r²SCAN+rVV10 gives UIBr6 (C2/m) a magnetic moment of 0.12 μB/atom.
r²SCAN+rVV10 gives C22H24N6O12Zn2 (P-1) an electron mass (at 18° from the normal to the bc plane) of 7.6 m_e, an electron mass (at 20° from [011]) of 18 m_e and an electron mass (at 13° from [11−1]) of 29 m_e.